r2SCAN+rVV10 gives Zr2V3IrGa2 (Imm2) (remark: doubtful: it includes the strain energy of another functional's geometry) an enthalpy of mixing ΔH$_{mix}$ from the I4/mmm end members Zr$_5$IrGa$_2$ and V$_5$IrGa$_2$ of 122.8 meV/atom.
r2SCAN+rVV10 predicts that ZrV4IrGa2 (I4/mmm) (remark: doubtful: it includes the strain energy of another functional's geometry) has an enthalpy of mixing ΔH$_{mix}$ from the I4/mmm end members Zr$_5$IrGa$_2$ and V$_5$IrGa$_2$ of 105.7 meV/atom.